## amorphous HfO2 with 6.7 F per nm², surface Hf atom (bonded to 5 O and F, and to Cl of the adsorbate; 3.2 Å below the adsorbate-free surface's top heavy atom) beside reacted MoO2Cl2 (split into ClMoO2 (on Hf and O) and Cl (on Hf)), coverage 0.84 per nm²
r2SCAN+rVV10 results
remark: one small patch, and a learned potential made the glass; the surface is metastable, as it has a lower form; other products may be lower
shortest Hf-O bond distance: 2.05 Å
largest bonded Hf–O distance: 2.21 Å
internuclear distance of the hafnium-fluorine bond: 2.22 Å
Hf(surface)-Cl(adsorbate) bond distance: 2.46 Å

## amorphous SiO2 on amorphous InGaZnO4 (model 2), O atom (bonded to 2 Zn at 1.87 to 1.89 Å and 1 In at 2.07 Å; 1.2 Å into the amorphous InGaZnO4 from the interface) in a stack
HSE06 ΔSCF results
remark: atoms' shifts narrowly missed their lab check; one small model of the interface
ΔBE(O 1s) vs. the amorphous InGaZnO₄ interior mean: -0.52 eV

## a-Ga-Zn-O (cation ratio Ga:Zn = 1:2), O atom (of those within 4 Å) whose 1s level changes most at an O vacancy holding one H (charge -1; with two electrons trapped on metals)
HSE06 ΔSCF on r2SCAN geometries results
remark: not checked against measurements; a learned potential made the glass; some sites may ionize in a larger cell; some sites include a lasting rearrangement of the glass; most sites are probably less stable than at charge +1
1σ spread of the O 1s core-level binding-energy shift over 5 sites: 0.44 eV

## OH-terminated amorphous SiO₂ (4.1 OH nm⁻²), reaction Mo(CO)6 → Mo(CO)5* + CO at a full inhibitor layer of CF3COOH (bound by CF3COOH + OH* → C2O2F3* + H2O; 3.4 per nm²), 1.45 nm² supercell
optB88-vdW//r2SCAN+rVV10 results
remark: not checked against measurements; one patch of a glass that a learned potential made; the slab has a lower form
final-state energy with products adsorbed, relative to reactants at infinite separation: 0.65 eV
E(separated products) − E(separated reactants): 0.88 eV

## a-InGaZnO₄ (low density, 5.53 g/cc), 7 non-hydroxyl O atoms (those within 4 Å of the defect) at interstitial H (charge -1; as a hydroxyl; nearest metals Zn at 2.4 Å, Zn at 2.5 Å, Zn at 2.7 Å, In at 3.2 Å and Ga at 3.3 Å)
DFT (r2SCAN) results
remark: not checked against measurements; a learned potential made the glass; it may ionize in a larger cell; metals trap two of the electrons, and in HSE06 such forms are almost never as stable as charge +1; includes a lasting rearrangement of the glass; without the cell's charged background, about 0.2 eV higher per unit of positive charge
average initial-state O 1s core-level binding energy shift relative to the same atoms in the defect-free structure: -0.22 eV

## bare Rh(111), N atom (in C4H12N2Si; bonded to 2 C and Si) of reacted SiH2(NMe2)2 (split into C4H12N2Si (on Rh) and 2 × H (on Rh)), coverage 1.01 per nm²
r2SCAN+rVV10 results
remark: other products may be lower
internuclear distance of the nitrogen-carbon bond: 1.45 Å
internuclear distance of the nitrogen-silicon bond: 1.71 Å
vertical distance above the highest heavy atom of the adsorbate-free surface: 3.4 Å

## a-HfO₂/a-InGaZn₄O₇ interface with a nearby oxygen vacancy, 6.7 Å into the amorphous InGaZn4O7 from interface 1, total charge +2, reaction: H in the O vacancy + H on a nearby anion → the vacancy + H2
r2SCAN + transition-state theory with a kT/h prefactor results
remark: one path at one site in one model; an end point may not be fully relaxed; may include a change elsewhere in the stack; not checked against measurements
log10(k_rev/s⁻¹) with zero-point energy correction at 125 °C: 8.5
log10(k_rev/s⁻¹) with zero-point energy correction at 400 °C: 10.5

## hydrogenated amorphous silicon carbonitride (SiCN:H) with 39% H (modelled as Si36N22C28H54), reaction Si-H + H2S → Si-SH + H2 of one molecule with one Si-H bond, at one 1.49 Å bond picked as typical, with the attacked Si bonded to H at 1.49, N at 1.74, N at 1.75 and C at 1.88 Å, and the leaving H to 1 Si
PBE0-D3(BJ) on r2SCAN+rVV10 geometries results
remark: barely checked against measurements; the glass is a bond-switching model; probably about 0.2 eV too low, to judge by coupled cluster on molecules
energy of the transition state with respect to the separated reactants (free molecule and glass): 1.90 eV
activation barrier ΔE‡ referenced to the molecule's most stable precursor state at the bond: 2.22 eV

## the reactant complex of the gas-phase protolysis MoCl5 + CH3CH(CH3)OH → Mo(CH3CH(CH3)O)Cl4 + HCl, doublet
ωB97X-D3(BJ) results
Mo-Cl bond length (bond that breaks during the reaction): 2.30 Å
Mo-Cl Mayer bond order (bond broken by the reaction): 1.05
H-O bond length (bond that breaks during the reaction): 0.97 Å
H-O Mayer bond order (bond broken by the reaction): 0.93
Mo-O internuclear distance for the bond formed in going from reactants to products: 2.25 Å
Mayer bond order of the Mo–O bond formed in the reaction: 0.32

## dissociative electron attachment to gas-phase Al(O₂CH)₂ yielding rearranged Al(O₂CH)⁻ and O₂CH
B2GP-PLYP-D3(BJ)//ωB97X-D3(BJ) results
remark: not checked against measurements
reaction threshold energy from thermochemistry at 0 K: 3.92 eV

## bare Si-Co-Si-terminated CoSi₂(111) surface, reaction HfCl4 → HfCl3* + Cl*, 1.10 nm² surface unit cell, gas-phase pressure of 10 Pa
transition-state theory on r2SCAN+rVV10 results
remark: this method missed its lab check on sticking probabilities; a higher saddle may lie on the way; an unconfirmed saddle; with estimated vibrations
activation energy for reaction out of the adsorbed state from the Arrhenius equation at 250 °C: 0.11 eV
log10 of the prefactor of the reaction from the adsorbed state in s⁻¹ at 250 °C: 13.1
common logarithm of the forward reaction rate coefficient (per second, from the adsorbed state) at 250 °C: 12.1
log10(k_−1/s⁻¹) for the reverse step at 250 °C: 11.0
log10 of the site-normalised forward rate (s⁻¹) at 250 °C, reverse step neglected: 4.1

## P42/nmc tetragonal HfO₂:(V,N), V on 12.5% of cation sites, N on 6.25% of anion sites, no applied stress, one SQS realization with cell contents Hf₂₈V₄O₆₀N₄
DFT (r2SCAN) results
remark: not checked against measurements; the tetragonal cell is distorted, and is tetragonal only on average
shortest cell edge in the pseudocubic setting: 5.035 Å
b_pc (a_pc ≤ b_pc ≤ c_pc): 5.038 Å
longest pseudocubic lattice constant: 5.264 Å

## hexagonal gallium(III) nitride, interstitial hydrogen neighboring interstitial fluorine (Hᵢ–Fᵢ), charge 0, Cs symmetry, local vibrational mode: the 3rd highest of 8, a bend or wag of H across its bond to N
RPBE at r2SCAN's lattice results
remark: may lie within the host's longitudinal optical band
harmonic wavenumber ν̃: 771 cm⁻¹

## silicon nitride [#176], β-Si₃N₄ structure, uniaxial strain perpendicular to (0001), in-plane lattice parameters fixed
DFT (r2SCAN) results
small-strain longitudinal modulus: 573 GPa

## (C2H5)C5H5(a) → (C2H5)C5H4(a) + H(a) on molybdenum (110), EtCpH: 1-ethylcyclopentadiene
harmonic transition-state theory on optB88-vdW//rev-vdW-DF2 results
remark: the same calculation in rev-vdW-DF2 missed its lab check on barriers
200 °C forward rate constant, log10(k/s⁻¹): 11.0
300 °C forward rate constant, log10(k/s⁻¹): 11.4
400 °C forward rate constant, log10(k/s⁻¹): 11.6
log10 of the site-normalized backward rate constant in s⁻¹ at unit coverages, 300 °C: 4.0
log10 of the reaction probability per incident gas molecule at 300 °C: 0.0

## wet-etch step in which aqueous HF₂⁻ breaks the Ti-O bond of the TiO₂ cluster model Ti(OH)₃-OTi(OH)₃, 3 additional explicit H₂O, etchant at 1 mol L⁻¹, path starting with binding of the new group at the metal center
PBE0-D3(BJ)/SMD//B3LYP-D4 results
remark: this method missed its lab check; includes the metal's uptake of water; the metal may hold too few waters; forms with a further bridge, which can be much lower, were left out
G(INT3) − G(separated reactants) at 25 °C with the bond intact and a new non-water group bound to the metal: -21.1 kJ mol⁻¹
G_rel of the 4th TS (Ti–O bond-breaking step, 25 °C, separated reactants as reference): -1.1 kJ mol⁻¹
free energy of the product complex with respect to the isolated reactants at 25 °C: -22.9 kJ mol⁻¹

## hafnium tin carbide MAX phase [#194], geometry optimized at the r²SCAN level
hybrid DFT (HSE06) results
average Fermi velocity: 9.01 ×10⁵ m/s

## fluorinated rutile SnO₂(110) surface (4.7 terminal F/nm², 4.7 bridging F/nm²), surface O atom (bonded to 3 Sn; 2.0 Å below the surface's top heavy atom; one of 12 alike)
r2SCAN ΔSCF on r2SCAN+rVV10 geometries results
remark: its lab check passed, but had no case like this
O 1s binding energy (referenced to the vacuum level, calibrated to one measured line): 538.73 eV
ΔE_B(O 1s) relative to the substrate line: 0.08 eV
O 1s BE shift from the substrate line (initial-state part only): -0.11 eV
final-state contribution to the O 1s core-level shift relative to the substrate peak: 0.19 eV

## gaseous BF3(NH3)
PBE0-D3(BJ) results
dipole moment of the molecule, μ: 6.10 D
E_HOMO: -10.26 eV
calculated energy difference between the LUMO and the HOMO: 9.30 eV
ZPE: 138.2 kJ mol⁻¹
standard-state entropy at 298 K: 301 J/(mol K)
harmonic wavenumber of the strongest infrared band: 1256 cm⁻¹

## benzaldehyde adsorbed on Si(100)-(2×1), with one H on each dimer atom, coverage 0.85 per nm², intact
r2SCAN+rVV10 results
remark: at best metastable, as a reacted form is lower in r2SCAN+rVV10
Q_Bader(adsorbate), net: -0.03 e
adsorbate-induced shift of the vacuum level: -0.87 eV

## benzotriazole adsorbed on Ir(111), with a quarter layer of O in fcc hollows (2×2), non-dissociative adsorption, θ = 0.98 nm⁻²
r2SCAN+rVV10 results
minimum N-Ir distance between adsorbate N and surface Ir: 2.04 Å
closest H···O hydrogen-bonding contact, adsorbate N-H as donor: 1.73 Å
largest change in N–H bond distance upon adsorption: 0.024 Å
largest change in C–N bond distance upon adsorption: -0.013 Å

## [CoF₃(H₂O)₂]⁻(aq), trigonal bipyramidal, quartet
ωB97M-V/SMD//B3LYP-D4 with no outer waters results
min. Co-F Wiberg bond order (WBO): 0.24
highest Wiberg bond index (WBI) between Co and F: 0.25
lowest Co–H2O bond order (Wiberg): 0.10
largest Co–O(water) Wiberg bond index: 0.14

## phosphosilicate glass with one P to eight Si (modelled as Si32P4O74), one CO2 molecule, at one cell's bottleneck, in a ring of 10 Si and 10 O atoms, centred 2.09 Å from the nearest atom of the undisturbed glass, closest contact C to O 2.52 Å
transition-state theory on r2SCAN+rVV10 results
remark: not checked against measurements; the glass is a bond-switching model; uncertain by an order of magnitude or more; a real film may be far more permeable
common logarithm of that cell's permeation coefficient in mol/(m s Pa) for a dilute gas at 200 °C: -23.4
common logarithm of that cell's permeation coefficient in mol/(m s Pa) for a dilute gas at 400 °C: -21.1
common logarithm of that cell's permeation coefficient in mol/(m s Pa) for a dilute gas at 900 °C: -18.7

## O vacancy holding two H in amorphous In-Ga-Zn oxide (In:Ga:Zn = 5:1:3), averaged across sites
r2SCAN + transition-state theory results
remark: a learned potential made the glass; not checked against measurements
lg(k/s⁻¹) for the lowest-barrier H jump from metal to metal at 100 °C in charge state 0: 3.4
lg(k/s⁻¹) for the lowest-barrier H jump from metal to metal at 250 °C in charge state 0: 6.3
lg(k/s⁻¹) for the lowest-barrier H jump from metal to metal at 400 °C in charge state 0: 7.9

## dissociation of adsorbed Ni(PF₃)₄ into adsorbed Ni(PF₃)₃ and PF₃ on mixed Al/Ni-terminated NiAl(110) precovered with 12.2 aluminum atoms per nm², surface cell area 1.64 nm²
harmonic transition-state theory on rev-vdW-DF2 results
remark: this method missed its lab check on clean surfaces' barriers; may be too fast, as any rise to the separated fragments isn't counted
200 °C forward rate constant, log10(k/s⁻¹): 2.4
300 °C forward rate constant, log10(k/s⁻¹): 4.2
400 °C forward rate constant, log10(k/s⁻¹): 5.5
log10 of the reaction probability per incident gas molecule at 300 °C: -9.5

## reaction Mo((CH3)3CN)2(N(CH3)2)N* + H* → Mo((CH3)3CN)2N* + HN(CH3)2* on Mo/N-terminated β-Mo2N(001)
RPBE//rev-vdW-DF2 results
remark: this method puts whole depositions too far uphill; the program warned about an electronic state
Δ_rE for separately adsorbed species: -0.05 eV

## Ni2Al3 [P-3m1], Al on Ni's site
r2SCAN + dilute-defect thermodynamics with r2SCAN vibrations results
remark: not checked against measurements
base-10 logarithm of the equilibrium number of defects per lattice site at 400 °C in the stoichiometric compound: -4.6
log₁₀ of the thermal-equilibrium defect concentration per lattice site at 400 °C for an 0.2 at.% Al excess: -2.7
log₁₀ of the thermal-equilibrium defect concentration per lattice site at 400 °C for an 0.2 at.% Ni excess: -7.5

## antipolar orthorhombic (Pbca) HfO₂ doped with 3.12 cat.% Sr, charge-compensated by oxygen vacancies on 1.56% of the O sites, ε_xx = ε_yy = 0% referred to the polar phase's (111) plane, this phase's own lowest-energy orientation, one SQS realization, Hf₃₁SrO₆₃
r2SCAN+rVV10 results
unit-cell volume per cation site: 33.31 Å^3
in-plane film stress, averaged over the two in-plane directions (tensile > 0): 1.0 GPa

## SiO2 on Si0.5Ge0.5(001) strained to Si, mean line of the regular Si atoms inside the Si0.5Ge0.5 in a stack
r2SCAN ΔSCF on HSE06 geometries results
remark: one small model of the interface; the alloy is an ordered stand-in
silicon 2p core-electron binding energy (ref. Si₀.₅Ge₀.₅ VBM, single-line experimental calibration): 99.78 eV

## near-interface Si dangling bond with three C back-bonds at nitrided SiO₂ on polar-face 4H-SiC, 0.7 Å into the 4H-SiC from interface 1, the Si face, (0001), of 4H-SiC against nitrided SiO2, total charge 0, reaction: Si• + HF → Si-F + H
hybrid DFT (HSE06) results
remark: one path at one site in one model; the products have a lower arrangement; not checked against measurements
energy change from the isolated neutral dangling bond and gaseous HF to the final state: 0.14 eV

## neutral Ba atom interacting with a neutral Re atom in vacuum, lowest electronic state found, positive when Re carries the partial positive charge
scalar-relativistic r2SCAN results
dipole moment μ at an interatomic distance of 0.9 Å: 2.08 D
dipole moment μ at an interatomic distance of 1 Å: -0.10 D
dipole moment μ at an interatomic distance of 1.1 Å: -1.74 D
dipole moment μ at an interatomic distance of 1.2 Å: -1.50 D
dipole moment μ at an interatomic distance of 1.3 Å: -1.00 D
dipole moment μ at an interatomic distance of 1.4 Å: -1.06 D

## Pt [Fm-3m], solute Cu on the (111) surface, unreconstructed, with the B step (close-packed, with a triangular microfacet), on the vicinal (332) surface with terraces 12.8 Å wide, one Cu per 8.3 Å of step, with Cu attached to the step as an adatom
DFT-PBEsol results
remark: converged only to about 0.04 eV
work function change relative to the clean surface: -0.13 eV